Computed values

LDA on r²SCAN+rVV10 geometries predicts that a vacuum-separated ZrO2 (101) slab containing 8 cation planes and constructed from the non-centrosymmetric orthorhombic structure (space group Pca2_1) (c as the polar axis, negative surface decorated with H⁺ and positive surface with OH⁻, 1 of each per 1×2 cell of area 74 Å²) (remark: not checked against measurements; includes the effect of the field from its faces' net charge; the bare film is only metastable) has a formation energy per pair of surface charges from the clean film and H2O (negative when energetically favoured) of -3.692 eV.